First-principles data

With Meep, on r²SCAN, we obtain for orthorhombic Ca$_3$Pd$_2$Ga$_2$ [Pbcm] a 193 nm extinction ratio as a wire-grid polarizer of 8.1 dB and a transmittance of the wire-grid polariser at a wavelength of 193 nm of 21 %.
With Meep, on r²SCAN, we obtain for rhombohedral Co$_3$Se$_8$ [R-3] a 193 nm extinction ratio as a wire-grid polarizer of 16.8 dB and a transmittance of the wire-grid polariser at a wavelength of 193 nm of 26 %.
Calculations on orthorhombic ZrCr$_2$ [Cmcm] with Meep, on r²SCAN yield a 193 nm extinction ratio as a wire-grid polarizer of 13.2 dB and a transmittance of the wire-grid polariser at a wavelength of 193 nm of 29 %.
Calculations on CuAlTe2 [I-42d] with Meep, on r²SCAN+rVV10 with the gap of HSE06 yield a 193 nm extinction ratio as a wire-grid polarizer of 24.8 dB and a transmittance of the wire-grid polariser at a wavelength of 193 nm of 34 %.
Calculations on orthorhombic Ba$_3$InO [Imma] (gap: HSE06, wavelength: 193, period: 100, width: 30, height: 150) with Meep, on r²SCAN yield a 193 nm extinction ratio as a wire-grid polarizer of 3.4 dB and a transmittance of the wire-grid polariser at a wavelength of 193 nm of 19 %.
With Meep, on r²SCAN+rVV10, we obtain for B2 cobalt aluminide [Pm-3m] a 193 nm extinction ratio as a wire-grid polarizer of 29.4 dB and a transmittance of the wire-grid polariser at a wavelength of 193 nm of 27 %.
Calculations on Ba4Sn2Bi5 [P2/m] with Meep, on r²SCAN+rVV10 yield a 193 nm extinction ratio as a wire-grid polarizer of 10.8 dB and a transmittance of the wire-grid polariser at a wavelength of 193 nm of 25 %.
Calculations on tetragonal gadolinium oxychloride [P4/nmm] with Meep, on r²SCAN with the gap of HSE06 yield a 193 nm extinction ratio as a wire-grid polarizer of 3.5 dB and a transmittance of the wire-grid polariser at a wavelength of 193 nm of 75 %.
Calculations on orthorhombic BaSi$_6$ON$_8$ [Imm2] with Meep, on r²SCAN with the gap of HSE06 yield a 193 nm extinction ratio as a wire-grid polarizer of 10.2 dB and a transmittance of the wire-grid polariser at a wavelength of 193 nm of 48 %.
With Meep, on r²SCAN, we obtain for orthorhombic ThNiAg [Cmcm] a 193 nm extinction ratio as a wire-grid polarizer of 14.9 dB and a transmittance of the wire-grid polariser at a wavelength of 193 nm of 27 %.
With Meep, on r²SCAN+rVV10, we obtain for tetragonal SrInAs [P4/nmm] a 193 nm extinction ratio as a wire-grid polarizer of 13.0 dB and a transmittance of the wire-grid polariser at a wavelength of 193 nm of 26 %.
Calculations on pilsenite (Bi$_4$Te$_3$) (gap: HSE06, wavelength: 193, period: 100, width: 30, height: 150) with Meep, on r²SCAN yield a 193 nm extinction ratio as a wire-grid polarizer of 13.8 dB and a transmittance of the wire-grid polariser at a wavelength of 193 nm of 25 %.
With Meep, on r²SCAN+U with the gap of HSE06, we obtain for NdCu₃Fe₄O₁₂ [Im3̄, cubic] a 193 nm extinction ratio as a wire-grid polarizer of 4.5 dB and a transmittance of the wire-grid polariser at a wavelength of 193 nm of 18 %.
With Meep, on r²SCAN, we obtain for tetragonal SrNiSn$_3$ [I4mm] a 193 nm extinction ratio as a wire-grid polarizer of 9.3 dB and a transmittance of the wire-grid polariser at a wavelength of 193 nm of 26 %.
With Meep, on r²SCAN, we obtain for monoclinic Nb$_5$Se$_8$ [C2/m] (gap: HSE06, wavelength: 193, period: 100, width: 30, height: 150) a 193 nm extinction ratio as a wire-grid polarizer of 23.1 dB and a transmittance of the wire-grid polariser at a wavelength of 193 nm of 30 %.
Calculations on rhombohedral Ho$_6$BiO$_{12}$ [R-3] with Meep, on r²SCAN yield a 193 nm extinction ratio as a wire-grid polarizer of 8.2 dB and a transmittance of the wire-grid polariser at a wavelength of 193 nm of 52 %.